PW91 run on InMnO3 in P63/mmc, hexagonal finished: cell volume per atom = 12 Å3/atom
GGA-PBEsol run on HgZnSSe in P3m1, trigonal finished: VRH shear modulus G = 20.93 GPa, E_VRH = 56.44 GPa, second-order elastic constant C11 = 88.81 GPa, second-order elastic constant C12 = 49.24 GPa, second-order elastic constant C13 = 42.73 GPa, second-order elastic constant C33 = 112.0 GPa